Calculated properties

crystal  space group  case  method  remark  result
RbMnMo2O8  C2/m, #12  -  PBE+U  -  volume 19 Å³/atom
IrRhAl2  P4/mmm, #123  -  PBE  -  formation energy -1.0 eV/atom
ordered Ga0.75Al0.25P0.5As0.5  Pm, #6  biaxially strained by +1.6% in the (001) plane  PET-OMAD-S+D3(BJ) (machine-learned potential)  -  energy relative to the unstrained cell 5.093 meV/atom; mean in-plane stress, positive in tension 2.435 GPa
Ti2NbWCo8  Pmm2, #25  biaxially strained by +2% in the (010) plane  PBEsol  -  longest distance from W to its first shell of neighbours 2.891 Å; strain normal to the (010) plane -1.435 %
ordered Hf0.5Ti0.5Ge  P2_1/m, #11  with the lattice vectors of HfTiSi2  SCAN  -  density of states within about 0.2 eV of the Fermi level 0.217 states/eV per atom
SnMoSe2S2  P3m1, #156  -  PBE+D3(BJ)  -  density 5.824 g/cm³; mean distance to the nearest neighbour 2.554 Å; lattice constant a 3.432 Å; lattice constant c 12.21 Å; mean distance from the Sn site to its 6 nearest neighbours 2.630 Å
GaS  -  2D slab  LDA  doubtful  electron effective mass 0.20 m_e
ordered GaP0.5As0.5  R3m, #160  R3m atomic arrangement with 38% mixed pairs  GFN1-xTB (tight binding)  -  energy relative to the R3m order with 25% unlike pairs -3.118 meV/atom
VC  P-6m2  +1% biaxial strain in the (0001) plane  MACE-MPA-0 (machine-learned potential)  -  energy relative to the unstrained cell 2.975 meV/atom; mean in-plane stress, positive in tension 5.007 GPa
Ba2HgB2O6  R-3m, #166  -  HSE06@PBE  -  calculated smallest direct gap 3.383 eV
MoNbSe2Te2  P3m1, #156  -  PET-OMat-S (machine-learned potential)  doubtful: it includes the strain energy of another functional's geometry  formation energy -0.5 eV/atom
ordered Hg0.5Zn0.5S0.5Se0.5  Pmm2, #25  with the lattice vectors of CdZnSSe  PBE  -  mean distance to the nearest neighbour 2.456 Å; mean distance from the Hg site to its 4 nearest neighbours 2.625 Å
ordered Cd0.125Zn0.875Te  R3m, #160  biaxially strained by +2% in the (0001) plane  r2SCAN  -  calculated band gap 1.3 eV
ordered Sn0.25Ge0.375Si0.375  P3m1, #156  -  HSE06  -  calculated band gap 0.0 eV
HfWSbP  Imm2, #44  biaxially strained by +1.2% in the (001) plane  PBE  -  lattice constant a 3.465 Å; lattice constant b 3.697 Å; lattice constant c 11.93 Å; density 11.19 g/cm³; mean distance to the nearest neighbour 2.599 Å; shortest distance from Sb to its first shell of neighbours 2.781 Å
SiSn  Imm2  -  r2SCAN  -  shear modulus (Hill average) 32.58 GPa; Young's modulus (Hill average) 82.42 GPa; Poisson's ratio (Hill average) 0.265; Vickers hardness (empirical estimate) 4.919 GPa; longitudinal speed of sound in a polycrystal 4.889 km/s; transverse speed of sound in a polycrystal 2.765 km/s